Simulation summary

crystal & space group & system & method & remark & result & observed \\
\hline
tetragonal In₂TaTi₃ & P4/mmm & 2.5 GPa & MACE-MPA-0 (machine-learned potential) & - & wavenumber of the lowest-lying optical phonon at the Brillouin zone centre (negative if imaginary) 84.83 1/cm & - \\
tetragonal AgCuHgS₄Si & I4̄ & - & r2SCAN & - & formation energy -0.47 eV/atom & - \\
trigonal C₅CrSi₃Ti & P3m1 & - & HSE06 & - & electron band mass 0.85 m_0 & - \\
trigonal HfMoS₃Te & P3m1 & with the lattice vectors of TiMoS₃Te & r²SCAN+rVV10 & - & ⟨dNN⟩ 2.509 angstrom; avg. NN distance at the Hf site (6 neighbors) 2.508 angstrom & - \\
trigonal Ba₂RaSe₃ & P3̄m1 & - & HSE06 & - & computed band gap 2.89 eV & - \\
monoclinic Al₃As₃GaSb & Cm & -0.5% (100) biaxial strain & HSE06 & - & wavenumber of the lowest-lying optical phonon at the Brillouin zone centre (negative if imaginary) 61.02 1/cm & - \\
triclinic AgF₆Ti & P1̄ & - & HISS & - & computed band gap 3.88 eV & - \\
HfZr4Ga & P4/mmm & - & r2SCAN & - & formation energy -0.16 eV/atom & - \\
orthorhombic GeSiTa & Cmmm & - & r2SCAN & - & ρ 10.19 g/cm^3; ⟨dNN⟩ 2.711 angstrom; unit cell dimension a 4.706 angstrom; b 8.294 angstrom; lattice parameter c 4.704 angstrom; avg. NN distance at the Ta site (10 neighbors) 2.734 angstrom & - \\
SrIn2O4 & Pnma & - & HSE06 & - & computed band gap 3.51 eV & band gap = 3.6 eV (tunnel structure) \\
rhombohedral Br₆PbSnTl₂ & R3 & - & BLYP & - & average volume per atom 42.3 A^3/atom & - \\
rhombohedral AsAuCa₂ & R3m & - & r2SCAN & - & ρ 5.173 g/cm^3; ⟨dNN⟩ 2.970 angstrom; unit cell dimension a 4.306 angstrom; lattice parameter c 21.11 angstrom; avg. NN distance at the Ca site (6 neighbors) 3.054 angstrom & - \\
orthorhombic As₂BaCdSr & Cmc2₁ & - & HSEsol & - & computed band gap 1.21 eV & - \\
orthorhombic Al₂N₃Sc & Immm & - & r2SCAN & - & average volume per atom 9.4 A^3/atom & - \\
tetragonal AgBaCd₂Si & I4mm & - & SOGGA & - & average volume per atom 23.5 A^3/atom & - \\
4H-Ag & P63/mmc & -2% biaxial strain in the (0001) plane & PBEsol & doubtful & energy difference ΔE with respect to the unstrained lattice 9.457 meV atom⁻¹ & - \\
cubic Ba₄PoTe₃ & Pm3̄m & - & PBEsol & - & total (electronic + ionic) dielectric constant 13.5 & - \\
hexagonal MoSe₂Te₂Ti & P6̄m2 & - & rVV10 & - & computed band gap 0.00 eV & - \\
rhombohedral Cl₆Cs₂HgSn & R3̄ & - & HSEsol & doubtful & electron band mass 0.25 m_0 & - \\
orthorhombic CdSe₂Sn & Pmmn & - & r²SCAN+rVV10 & - & ρ 5.666 g/cm^3; ⟨dNN⟩ 2.693 angstrom; unit cell dimension a 4.325 angstrom; b 4.355 angstrom; lattice parameter c 12.11 angstrom; avg. NN distance at the Cd site (4 neighbors) 2.711 angstrom & - \\
hexagonal BCa₃O₃Sb & P6₃/mmc & - & PBEsol & - & electron band mass 0.71 m_0 & - \\
YInV2O8 & I-4 & - & r²SCAN+D3(BJ)-ATM & without LO-TO splitting & highest Γ-point phonon frequency 841 1/cm & - \\
monoclinic AlSbSe₃ & C2/m & with the lattice vectors of AlAsSe₃ & rVV10 & - & ⟨dNN⟩ 2.524 angstrom; avg. NN distance at the Sb site (3 neighbors) 2.639 angstrom & - \\
cubic KRbS & F4̄3m & - & r2SCAN & - & formation energy -1.24 eV/atom & - \\
tetragonal Cd₄S₅Zn & I4̄m2 & - & PBEsol & doubtful & mean electronic dielectric constant ε∞ 6.357; average lattice thermal conductivity at 300 K 8.866 W/m-K; lattice thermal conductivity perpendicular to the c axis at 300 K 9.613 W/m-K; κl,avg (300 K, no isotope scattering) 9.204 W/m-K; mean long-wavelength refractive index 2.521 & - \\
Ba2HfTaO6 & Fm-3m & - & PBEsol & - & formation energy -3.20 eV/atom & - \\
monoclinic Ba₂HN₂ & C2/c & - & BEEF-vdW & - & electronic density of states near the Fermi level (within about 0.2 eV) 0.453 states/eV per atom & - \\
orthorhombic F₂TeTh & Pmmn & - & PBEsol & - & formation energy -2.99 eV/atom & - \\
rhombohedral Pb₃Se₂Sn₂Te₃ & R3m & - & PBEsol0 & - & computed band gap 0.92 eV & - \\
trigonal Hf₂S₃Se₃Zr & P3m1 & 0.5 GPa & HSE06+D3 & - & computed band gap 0.92 eV & - \\
tetragonal In₃Ru & P4₂/mnm & uniaxial [110] strain of +2.4% & vdW-DF & - & average volume per atom 24.9 A^3/atom & - \\
monoclinic AlGaO₂ & Cc & - & vdW-DF2 & - & formation energy referenced to the Imm2 phases of GaO and AlO -76.18 meV atom⁻¹ & - \\